First-principles data

With r2SCAN+rVV10, we obtain for TlBaBiSnTe5 (Cmc21) a net magnetic moment μ of 0.0 μB/atom. With r2SCAN, averaged at 300 K, we obtain for defect chalcopyrite ZnGa2S4 (I-4) a mean hole effective mass m_h* of 1.03 m_0.